PBE run on W3Mo (space group Cmmm), (010) surface, 6.7 Å film finished: work function = 4.79 eV
PBEsol run on cubic strontium hydride (SrH2) (space group #225), (311) surface plane, d_slab = 10.6 Å (remark: doubtful: it includes the strain energy of another functional's geometry) finished: surface energy = 0.79 J/m²
r2SCAN run on AgO (space group P42/mmc), N substituting for O, 6.25% N finished: lattice constant a = 3.227 Å, lattice constant c = 5.546 Å, mean distance from the doped site to its 4 nearest neighbours = 2.082 Å, change in volume per atom = -0.537 %
MACE-MPA-0 (machine-learned potential) run on monoclinic InScGe2O7 (space group #5) finished: highest zone-centre vibration of the computed cell = 901.4 cm⁻¹
LDA run on SnPtSe4 (space group C2/m), sheet, 1 layer (remark: doubtful: it includes the strain energy of another functional's geometry) finished: formation energy = -0.30 eV per atom
PET-OMat-S (machine-learned potential) run on delafossite PdCoO2 (space group R-3m), (11-20) surface, 4.3 Å film finished: surface energy = 1.26 J/m²
optB88-vdW run on tetragonal Al4Co (space group #87), (001) surface plane, d_slab = 3.8 Å finished: work function = 3.76 eV
PET-MAD-S 1.6 (machine-learned potential) run on orthorhombic Mo4W (space group #69), (010) surface plane, d_slab = 6.7 Å finished: surface energy = 3.11 J/m²
PBE+D3(BJ) run on trigonal In2SeS (space group #156) finished: formation energy = -0.53 eV per atom
PBE+rVV10L run on cubic germanium telluride, (100) surface plane, d_slab = 18.0 Å finished: ionization energy = 4.29 eV
PET-OMat-S (machine-learned potential) run on ZrTi2N3 (space group C2/m) finished: bulk modulus = 250 GPa
PBE run on ZrTiGe2 (space group Amm2), (010) surface, 7.7 Å film finished: work function = 3.73 eV